{"formula": "HfNi4Al3", "sg": "P4/mmm", "xc": "DFT-r2SCAN", "mean net atomic charge of Hf from Bader analysis [e]": 1.54, "mean net atomic charge of Ni from Bader analysis [e]": -1.58, "mean net atomic charge of Al from Bader analysis [e]": 1.59}